Calculated properties

## Pd(001) surface, 11.7 Å film
DFT (PBE) results
electron work function: 5.10 eV
measured: Pd (fcc (A1), Fm-3m): work function = 4.99 eV